Computed values

Ba2P7I [P21/m, #11] was studied in r2SCAN, where its ΔHf equals -0.88 eV atom⁻¹.